{"compound": "cubic CdS(110)/InGaAs2(112) [zincblende (110)] junction, lattice match 2", "method": "r²SCAN+rVV10", "work of separation [J/m²]": 1.30, "shortest distance across [Å]": 2.36, "interface dipole [eV]": 0.18}
{"compound": "F-43m SiGe(110) on Ia-3 Y2O3(110)", "method": "r²SCAN+rVV10", "work of separation [J/m²]": 1.87, "shortest distance across [Å]": 1.68, "interface dipole [eV]": 2.57}
{"compound": "LaPd3(110)/SrY2O4(001) junction", "method": "r²SCAN+rVV10", "remark": "this method failed a lab check: work of separation", "work of separation [J/m²]": 1.40}
{"compound": "F-43m SiC(110) on I4/mmm Ba4As2O(001)", "method": "r²SCAN+rVV10", "work of separation [J/m²]": 1.03, "shortest distance across [Å]": 2.47, "interface dipole [eV]": 2.44}
{"compound": "HfSi(210)/GeAsSe(001) junction", "method": "r²SCAN+rVV10", "remark": "this method failed a lab check: work of separation", "work of separation [J/m²]": 0.80}
{"compound": "ferroelectric orthorhombic HfO2(110)/cubic CuI(110) junction", "method": "r²SCAN+rVV10", "work of separation [J/m²]": 0.65, "shortest distance across [Å]": 1.87, "interface dipole [eV]": -1.19}
{"compound": "P21/c XeF4(100) on F-43m BN(110)", "method": "r²SCAN+rVV10", "work of separation [J/m²]": 1.60, "shortest distance across [Å]": 1.33, "interface dipole [eV]": 1.49}
{"compound": "KAs(001)/ScVO4(100) junction", "method": "r²SCAN+rVV10", "work of separation [J/m²]": 0.65, "shortest distance across [Å]": 2.59, "interface dipole [eV]": -3.04}
{"compound": "V2GaC(0001)/Pd5B2(201) junction", "method": "r²SCAN+rVV10", "work of separation [J/m²]": 4.61, "shortest distance across [Å]": 2.22, "contact potential [eV]": -0.04}
{"compound": "CdSnAs2(110)/PbSe(110) junction", "method": "r²SCAN+rVV10", "work of separation [J/m²]": 0.90, "shortest distance across [Å]": 2.64, "interface dipole [eV]": 0.43}
{"compound": "InN(0001)A/CaZn2As2(0001) junction", "method": "r²SCAN+rVV10", "work of separation [J/m²]": 1.94, "shortest distance across [Å]": 2.04, "interface dipole [eV]": -1.10}
{"compound": "Sb2Se3(100)/CaZrO3(001) junction", "method": "r²SCAN+rVV10", "work of separation [J/m²]": 0.51, "shortest distance across [Å]": 2.28, "interface dipole [eV]": 0.35}
{"compound": "BaGeO3(001)/MgO(100) junction", "method": "r²SCAN+rVV10", "work of separation [J/m²]": 0.66, "shortest distance across [Å]": 2.22, "interface dipole [eV]": -1.74}
{"compound": "MgS(100)/Si2CN4(100) junction", "method": "r²SCAN+rVV10", "work of separation [J/m²]": 0.68, "shortest distance across [Å]": 2.02, "interface dipole [eV]": -1.53}
{"compound": "Ba2ZnN2(001)/PbS(100) junction", "method": "r²SCAN+rVV10", "work of separation [J/m²]": 1.04, "shortest distance across [Å]": 2.68, "interface dipole [eV]": -3.25}
{"compound": "Cr(110) on Ti-ended Ti2AlC(0001) (211 MAX structure)", "method": "r²SCAN+rVV10", "work of separation [J/m²]": 4.32, "work of adhesion (at most twice the metal's surface energy) [J/m²]": 4.32, "spacing [Å]": 2.42}
{"compound": "Na(110) on B-terminated aluminium diboride-structured TiB2(0001)", "method": "r²SCAN+rVV10", "work of separation [J/m²]": 2.38, "work of adhesion (at most twice the metal's surface energy) [J/m²]": 0.53, "contact angle [degrees]": 0, "spacing [Å]": 2.07}
{"compound": "MgAl2O4(110)/Na2S5(110) junction", "method": "r²SCAN+rVV10", "work of separation [J/m²]": 0.76, "shortest distance across [Å]": 2.19, "interface dipole [eV]": 0.93}
{"compound": "PbSe(110)/NbO2(100) junction", "method": "r²SCAN+rVV10", "work of separation [J/m²]": 0.67, "shortest distance across [Å]": 2.40, "interface dipole [eV]": -0.11}
{"compound": "Ca3PN(110)/Si(110) junction", "method": "r²SCAN+rVV10", "work of separation [J/m²]": 1.70, "shortest distance across [Å]": 1.69, "interface dipole [eV]": -3.25}
{"compound": "HfSi(210)/HfS3(001) junction", "method": "r²SCAN+rVV10", "remark": "this method failed a lab check: work of separation", "work of separation [J/m²]": 0.86}
{"compound": "Li3TaO4(001)/MgMoN2(10-12) junction", "method": "r²SCAN+rVV10", "work of separation [J/m²]": 1.53, "shortest distance across [Å]": 2.02, "interface dipole [eV]": -0.18}
{"compound": "LaCu2(10-10)/InGaZnO4(11-20) junction", "method": "r²SCAN+rVV10", "remark": "this method failed a lab check: work of separation", "work of separation [J/m²]": 2.76}
{"compound": "Ir(111) on orthorhombic perovskite-structured SrHfO3(001)", "method": "r²SCAN+rVV10", "remark": "this method failed a lab check: a work of adhesion's change between two substrates", "work of separation [J/m²]": 1.43, "work of adhesion (at most twice the metal's surface energy) [J/m²]": 1.43, "contact angle [degrees]": 121}